compound	symmetry	method	calculated onset above band gap [eV]	onset of direct absorption at 10 per μm [eV]	direct absorption at 589 nm [per μm]	efficiency of an ideal solar cell 0.5 μm thick by direct absorption [%]
NaLaRu2O8	P1	r2SCAN shifted to the HSE06 gap	0.00	2.61	0.00	13.2